CsYTe2 [R-3m] | r2SCAN+rVV10 | theoretical density 5.09 g/cm³ | signed distance to the hull of all other phases (positive above) -88 meV atom⁻¹ | atomization energy per atom 4.20 eV per atom
Y2AlSi2 [Immm] | r²SCAN | theoretical density 4.26 g/cm³ | signed distance to the hull of all other phases (positive above) -13 meV atom⁻¹ | N(EF) 0.45 per eV per atom
B2 NbRu [Pm-3m, #221] | r²SCAN | theoretical density 10.17 g/cm³ | atomization energy per atom 6.58 eV per atom | N(EF) 1.26 per eV per atom
orthorhombic strontium hafnate [Cmcm, #63] | GGA-PBE | theoretical density 7.56 g/cm³ | signed distance to the hull of all other phases (positive above) 100 meV atom⁻¹ | atomization energy per atom 6.71 eV per atom; vs lab value: SrHfO3 (orthorhombic perovskite, Pnma): density 7.6 g/cm³
NaOs2O5Cl2 [I4/mmm] | r²SCAN | theoretical density 5.87 g/cm³ | signed distance to the hull of all other phases (positive above) 111 meV atom⁻¹ | atomization energy per atom 4.53 eV per atom | N(EF) 0.61 per eV per atom
NO2ClF2 [P-1] | r2SCAN+D4 | theoretical density 2.04 g/cm³
tetragonal CrTiO5 [P4/n, #85] | r²SCAN | theoretical density 3.49 g/cm³ | signed distance to the hull of all other phases (positive above) 35 meV atom⁻¹ | atomization energy per atom 5.55 eV per atom
Si(OH)F3 [Pc] | r2SCAN+rVV10 | theoretical density 3.07 g/cm³ | signed distance to the hull of all other phases (positive above) 51 meV atom⁻¹ | atomization energy per atom 4.85 eV per atom
RbSrAs [P-6m2] | r2SCAN+rVV10 | theoretical density 3.28 g/cm³ | atomization energy per atom 2.65 eV per atom | N(EF) 0.011 per eV per atom
hexagonal Zr3Ta2Ir3N [P63/mcm, #193] | r²SCAN | theoretical density 13.83 g/cm³ | signed distance to the hull of all other phases (positive above) -28 meV atom⁻¹ | atomization energy per atom 7.66 eV per atom | N(EF) 0.62 per eV per atom
rhombohedral ZnFe2GeO6 [R3, #146] | r2SCAN+U | theoretical density 5.73 g/cm³ | signed distance to the hull of all other phases (positive above) 29 meV atom⁻¹
cubic carbon tetrachloride [I-43m, #217] | rev-vdW-DF2 | theoretical density 1.88 g/cm³